compound	case	theory	remark	result
H2S on unpassivated TiN(100)	adsorbed without dissociation, 0.86/nm²	r2SCAN+rVV10	the program warned about an electronic state	d_min(S_ads-Ti_surf) 2.70 Å; largest Δr(S–H) upon adsorption 0.006 Å
EtSH adsorbed on bare C54-TiSi2(001)	adsorbed without dissociation, 0.64/nm²	rev-vdW-DF2	the thin slab distorts; the surface is metastable, as it has a lower form	d_min(S_ads-Ti_surf) 2.56 Å